Simulation summary

Calculations on a Li-for-Mg substitution (site 2 of 3) in orthorhombic Mg₅Sb (Cmmm) (substitution level 1/30) with PBEsol yield a mean density of states in a window of roughly ±0.4 eV centred on EF of 0.395 states/eV per atom. Calculations on a Sn-for-Bi substitution (14-fold site) in tetragonal Sr₈Bi₄OF₂ (I4/mmm) (substitution level 1/8) with DD-RSH-CAM (remark: doubtful: a missing or small moment may come from starting with too little spin, or none) yield a calculated max. energy gap near EF of 0.909 eV, a total spin magnetic moment of the cell of 0.000 μ_B and a maximum site-projected spin moment of 0.000 μ_B.